First-principles data

When an isolated Pt adatom on Cu(110) under 1.5% biaxial compressive strain is calculated with r2SCAN+rVV10, the energy change on exchange with a surface atom is -0.277 eV.
We ran RPBE on silicon carbide (SiC) (F-43m) (under (001)[100] shear, all other stress components relaxed) (remark: past the peak, where the crystal may have given way) and found that its shear force per unit deformed area at 36.8% shear strain is 26.9 GPa.
We ran r2SCAN + one-dimensional multiphonon theory with HSE06 coupling on N on C's site in C (Fd-3m) (net spin 0 μB at charge +1 and 1 μB at charge 0) (remark: the carrier changes its orbital on the way; from an extrapolated curve; other routes probably dominate; near or past the s-wave limit, so it only shows fast capture; such values missed their lab check badly, and real capture can be far faster) and found that its electron capture cross-section σn at 300 K via direct multiphonon emission, defect charge q = +1 before capture is 1.7e-13 cm².
When Nb/1T-ZrS₂ monolayer (single adatom) is calculated with GGA-PBEsol (remark: the same calculation in r2SCAN+rVV10 missed its lab check on metal adatoms), the adatom adsorption energy, E_ads = E(slab+atom) − E(slab) − E(atom) is -6.318 eV.
We ran r2SCAN ΔSCF on r2SCAN+rVV10 geometries on a C atom (in C11H10Co2O5; bonded to O and Co, and to 4 W of the surface) of the adsorbed product of the step CCTBA → CO* + C11H10Co2O5* (CCTBA dissociates at its Co-C bond) on bare W(110) (coverage 0.88 per nm²) (remark: not checked against measurements; the product may have lower forms) and found that its core-level C 1s binding-energy shift (relative to C bonded to O and Co in gaseous CCTBA, a mean over 6 such atoms, after adding the adsorbate-free surface's work function) is -3.83 eV, its initial-state part of the C 1s shift (relative to C bonded to O and Co in gaseous CCTBA, a mean over 6 such atoms, after adding the adsorbate-free surface's work function) is -0.41 eV and its final-state (screening) part of the C 1s shift (relative to C bonded to O and Co in gaseous CCTBA, a mean over 6 such atoms, after adding the adsorbate-free surface's work function) is -3.42 eV.
We ran r2SCAN molecular dynamics on the recoil ejection of H from the surface of initially clean Si(100)-p(2×2) (asymmetric dimers) with 5.1 HCl/nm² added (H atom 0.81 Å below the topmost atom, with 1 H-Si bond to the surface, 3.906 eV recoil along the outward surface normal, 1.18 nm² cell, 0 K, single trajectory) and found that its restoring force on the hydrogen atom at t = 83.64 fs is -0.02 eV/Å.
We ran r²SCAN on Fe on Zn's site in ZnTe (F-43m) (net spin 4 μB at charge 0 and 3 μB at charge -1) (remark: such values missed their lab check) and found that its free-to-bound emission linewidth at 0 K (electron capture in charge state 0) is 0.11 eV and its full width at half maximum of the emission band at 0 K for hole capture at charge -1 is 0.11 eV.
When the gas-phase dissociative ionization e⁻ + GeCl3(OEt) → GeCl3 + OEt⁺ (rearranged) + 2 e⁻ is calculated with CCSD(T)//ωB97X-D3(BJ) (remark: not checked against measurements), the thermochemical threshold at 0 K is 10.16 eV.
When randomly placed Cu atoms on Mo sites in molybdenum (Mo) (Im-3m) (12.0 defects per 100 lattice sites, static lattice, directionally averaged) is calculated with LDA + Kubo-Greenwood on PBEsol geometries, the residual (zero-temperature) resistivity is 55.8 micro-ohm cm and the ρ_res/c (c = defect concentration) is 4.6 μΩ cm per % of sites.
We ran r2SCAN on HSE06 geometries on the point defect Pb_Al in α-aluminum oxide (charge 0, spin 1/2, about C3 symmetry, nucleus: Al with 6 O at 1.82 to 1.99 Å, 2.95 Å from the atom with the most spin, mean of 3 alike) (remark: the isotropic part lacks core polarization) and found that its isotropic ²⁷Al HFCC is -4.46 MHz and its b(²⁷Al) = (A∥ − A_iso)/2 is 0.33 MHz.
When the point defect Pt_Zn in Zn₄SeS₃ (P-43m) (ordered alloy, chemical potentials referenced to the elemental phases) is calculated with r2SCAN with HSE06 band edges (remark: not checked against measurements), the formation energy for EF in the middle of the band gap is 3.09 eV and the preferred defect charge q with the electron chemical potential at mid-gap is 0.00 e.
We ran RPBE//r2SCAN+rVV10 on the removal of one surface atom as SiF4(g) on low-quartz SiO₂(0001), initially bare with surface Si-O-Si linkages, after 3.5 O per square nanometer are each substituted with 2 F (lateral cell area of 1.44 nm²) (remark: not checked against measurements; a rebuilt layer, which a real surface needn't reach; an upper bound) and found that its removal energy at the easiest site found, with any ligands taken from the surface is 3.34 eV.
We ran r2SCAN+rVV10 on the reaction Li(NH2)* → Li vacancy + Li(NH2)(g) at a top Li atom (originally bonded to 5 F) on LiF(100) facet (lateral cell area of 1.18 nm²) (remark: not checked against measurements) and found that its etch product desorption energy is 3.51 eV.
When the O_As-Si_Ga associate in gallium(III) arsenide (GaAs) (charge 0, Cs symmetry, local vibrational mode: the 3rd highest of 4) is calculated with PBEsol at r2SCAN's lattice, the harmonic vibrational frequency (64-site supercell, single k-point) is 353 cm^-1.
We ran r²SCAN on an In atom (bonded to 5 O; 3.57 Å from the defect) at an O vacancy holding one H (charge -1; as H on metal; the missing O was bonded to 3 In and 1 Zn; nearest metals In at 2.1 Å, Zn at 2.3 Å, In at 2.4 Å, In at 2.4 Å and In at 3.1 Å) in amorphous mixed oxide of indium, gallium and zinc in the atomic proportions 1:3:6 (remark: such values missed their lab check, which had only other elements; a learned potential made the glass; it may ionize in a larger cell; metals trap two of the electrons, and in HSE06 such forms are almost never as stable as charge +1) and found that its C_Q (e²qQ/h) of ¹¹⁵In is -142 MHz and its quadrupole asymmetry parameter η is 0.77.
When magnesium and titanium co-doped zinc blende Al₀.₆₇Sc₀.₃₃N, 4.17 at.% Mg and 4.17 at.% Ti on the cation sublattice (cell and ions relaxed to zero stress, single Al₂₈Sc₁₆Ti₂Mg₂N₄₈ SQS cell) is calculated with r²SCAN (remark: not checked against measurements), the lattice parameter a is 4.560 Å.
When the reaction AlCl3* → AlCl2* + Cl* on Al-terminated RuAl(100) precovered with 1.9 PF3 per nm² (1.07 nm² cell) is calculated with harmonic transition-state theory on optB88-vdW//rev-vdW-DF2 (remark: the same calculation in rev-vdW-DF2 missed its lab check on clean surfaces' barriers; may be too fast, as any rise to the separated fragments isn't counted), the base-10 logarithm of the forward reaction rate constant in s⁻¹ at 200 °C is 7.8, the base-10 logarithm of the forward reaction rate constant in s⁻¹ at 300 °C is 8.7, the base-10 logarithm of the forward reaction rate constant in s⁻¹ at 400 °C is 9.3 and the base-10 logarithm of the reaction probability per incident gas molecule at 300 °C, if not blocked by the layer is 0.0.
We ran TASK on C on O's site near the interface of amorphous SiO2 on β-Ga2O3(-201) (3.2 Å on the β-Ga₂O₃ side of interface 1) (remark: one site in one model; one charge is only metastable; includes a wider rearrangement of the stack; an unsure charge correction; the same calculation in HSE06 missed its lab check) and found that its ε(+5/+4) above the β-Ga₂O₃ valence band maximum is -0.12 eV.
We ran HSE on N on O's site near the interface of amorphous Al2O3 on amorphous InGaZnO4 (0.4 Å into the amorphous Al2O3 from interface 2, at a site bonded to 2 Al + 2 In) (remark: one site in one model; a metastable level; includes a wider rearrangement of the stack; not converged with the cell's size; this method missed its lab check) and found that its ε(+3/+2) − E_VBM, a-InGaZnO₄ is 1.55 eV, its depth of the (+3/+2) defect level below the conduction band edge of amorphous InGaZnO₄ is 1.08 eV, its ε(+3/+2) − E_VBM, a-Al₂O₃ is 1.40 eV and its depth of the (+3/+2) defect level below the conduction band edge of amorphous Al₂O₃ is 4.04 eV.
We ran PBEsol on HSE06 geometries on the point defect Hᵢ in germanium (Ge) (at the measured lattice, charge 0, spin 1/2, about D3d symmetry, nucleus: Ge with 4 Ge at 2.43 to 2.45 Å, 5.92 Å from the atom with the most spin, mean of 6 alike) (remark: this charge is never the stable one; probably depends on the cell's size) and found that its atomic spin population (Voronoi partitioning) is 0.008 electrons.
When Br loss from WBr₅* to give WBr₄* and Br* on the Si-terminated (112) facet of tetragonal-phase WSi₂ already carrying 7.2 H adatoms per nm² (simulation cell of 1.24 nm² in the surface plane) is calculated with rev-vdW-DF2 (remark: this method missed its lab check on clean surfaces' barriers; the layer rearranges into a higher form than its reference, and a lower one may exist; the top lies below the separated reactants or products), the forward barrier Ea,fwd, referenced to the adsorbed reactant is -0.02 eV and the difference in gas-referenced transition-state energy between the covered and clean surfaces (covered − clean) is 1.42 eV.
We ran optB88-vdW//rev-vdW-DF2 on the reaction Mo(C6H6)2* → Mo(C6H6)* + C6H6* on Mo/N-terminated β-Mo2N(001) (remark: the same calculation in rev-vdW-DF2 missed its lab check; the path may rise further; a lower path, on which other bonds change too, may exist; only an estimate, as no saddle converged) and found that its Ea,app (from the gas-phase reactant) is -0.42 eV.
We ran TASK on r2SCAN+rVV10 geometries on a short-circuited Ir(111)/Hf₀.₅Zr₀.₅O₂(111)/Ir(111) capacitor with the film in the ferroelectric Pca2_1 phase (6 cation planes thick, ordered alloy, fcc Ir strained to fit the film, abrupt single-domain model, polarization counted from cubic fluorite, with 1 O removed for each outermost cation at its top interface, polarized away from the top interface) (remark: not checked against measurements) and found that its internal electric field along the film normal (positive along the polarization) is 4.6 MV/cm.
We ran BEEF-vdW on rev-vdW-DF2 geometries on an ordered monolayer of the phosphonic acid C2H7O3P (R-PO(OH)2 → RPO3H* + ½ H2, R = ethyl) on bare Ni(111) surface (1-molecule cell, 4.81 molecules/nm²) (remark: not checked against measurements) and found that its ΔE_rxn per molecule (vs uncoated surface + gas, negative if favourable) is -1.09 eV and its substrate work function before coating is 5.28 eV.